Within DFT (LDA), ordered Na0.5Li3.5B2O5 (P1, triclinic) (remark: doubtful: it includes the strain energy of another functional's geometry) is found to have a ΔEf of -2.54 eV per atom.

A (11-20) slab of ordered In0.5Al0.5As0.5P0.5 (P3m1, trigonal) (t_film = 8.2 Å) was studied in DFT-PBEsol (remark: doubtful: it includes the strain energy of another functional's geometry), where its E_surf equals 0.69 J/m².

Within PET-OMat-S (machine-learned potential), a neutral native As interstitial in GaB6As (C2, monoclinic) (32 atoms per supercell, pure elements as reference) is found to have a defect formation enthalpy ΔHf of 1.71 eV.

A (001) slab of SnS2 (Fd-3m, cubic) (t_film = 13.2 Å) was studied in DFT-PBE, where its mean nearest-neighbor separation equals 2.556 Å, its extent of the slab's atomic coordinates along the surface normal equals 11.05 Å and its shortest interatomic distance d_min equals 2.487 Å.

Within GLLB-SC, a free-standing 2D crystal of WMo2S6 (Cm, monoclinic) (1 layer thick) is found to have a theoretical Eg of 2.44 eV.

Within DFT (LDA), WMoTe4 (Pmma) is found to have a frequency of the lowest Γ-point optical mode (negative values denote imaginary frequencies) of 28.83 cm⁻¹.

S incorporated on the Cl sublattice in CaCl2 (R-3m, rhombohedral) (1/32 substitution) was studied in DFT (LDA) (remark: doubtful: it includes the strain energy of another functional's geometry), where its substitutional energy equals 3.30 eV.

A free-standing 2D crystal of ordered Sn0.5Ge0.5Sb2TeSe3 was studied in DFT-PBEsol, where its EA equals 4.84 eV.

The (010) surface of Ge5Si (Imm2) (12.1 Å film, hydrogen-capped) was studied in DFT-PBE, where its ionisation energy equals 4.44 eV.

PtNiGa2 (P4/mmm, tetragonal) was studied in DFT (LDA), where its average DOS within approximately ±0.2 eV of the Fermi level equals 0.445 states/eV per atom and its Fermi velocity averaged over the Fermi surface equals 6.310 10⁵ m/s.

Within RPBE, a (100) slab of t-HfO2 (t_film = 5.3 Å) is found to have an ionisation energy of 4.41 eV.

Within DFT-PBE, a (110) slab of InSb (t_film = 4.7 Å) is found to have an E_surf of 0.29 J/m².